crystal	space group	system	method	remark	change in total supercell magnetisation on introducing a vacancy [Bohr magnetons]
Al6Co2BeO12	R-3m, rhombohedral	neutral missing oxygen atom (v_O)	r2SCAN+U	-	0.00
TaPtAl	F-43m	neutral Al vacancy	DFT (r2SCAN)	-	2.7
CaB5O7F3	Cmc21	neutral O vacancy	DFT (r2SCAN)	-	0.00
SrMg6Al6Ti2O20	R-3	neutral O vacancy	r2SCAN+U	-	2
V2Ta2La3SrO12	P1, triclinic	neutral missing oxygen atom (Va_O)	DFT (r2SCAN)	-	2
Au3CuTh2	P6/mmm, hexagonal	neutral missing copper atom (v_Cu)	DFT (r2SCAN)	-	0.00
V4Se3S	P-6m2, hexagonal	neutral missing vanadium atom (Va_V)	DFT (r2SCAN)	-	1.81
AlSc2SiSe4	P-3m1, trigonal	neutral missing selenium atom (v_Se)	hybrid DFT (HSE06)	-	0.00
WSr3O6	R-3, rhombohedral	neutral missing oxygen atom (v_O)	DFT (r2SCAN)	-	0.00
Al4Zn7Cd3Se15	P1, triclinic	neutral missing cadmium atom (v_Cd)	DFT (r2SCAN)	-	0.00
SnAl4Te4	I-4, tetragonal	neutral missing aluminum atom (v_Al)	r2SCAN+rVV10	-	0.77
PbPr2PdO7	Imma	neutral O vacancy	DFT (r2SCAN)	4f moments left out	0.00
Mn2SiO5	Pnnm, orthorhombic	neutral missing oxygen atom (v_O)	DFT (r2SCAN)	-	0.00
Pd7Se4	P21212, orthorhombic	neutral missing selenium atom (v_Se)	DFT (r2SCAN)	-	0.00
Zr12O23	P1	neutral Zr vacancy	DFT (r2SCAN)	-	0.00
ZrSnS3	R-3	neutral S vacancy	r2SCAN+rVV10	-	0.00